Computed values

self-trapped holes (a peroxide at charge +2) in amorphous Ga-Zn oxide (Ga:Zn = 5:1) by DD-PBE0 (remark: a learned potential made the glass; not checked against measurements, and a related check on crystals missed) → s.d. of the (+2/0) transition energy level across sites at the valence band maximum (VBM) 0.12 eV, standard deviation of the (+2/0) charge transition level above the VBM, across sites at the top of the valence band 0.15 eV